Computed values

Compound  Space group  Case  Functional  Theoretical band-gap energy [eV]
Ba₂Pd(AsO₄)₂  C2/m, #12  start: r²SCAN  GW (G0W0 from r2SCAN)  4.4